Simulation summary

Compound; Symmetry; Case; Theory; ⟨d_NN⟩ [Å]; Slab thickness between the outermost nuclei [Å]; Minimum interatomic distance [Å]
(110)-oriented Sc2HfPd3Ge3 surface; Amm2; thickness t = 5.5 Å; r2SCAN; 2.568; 4.916; 2.427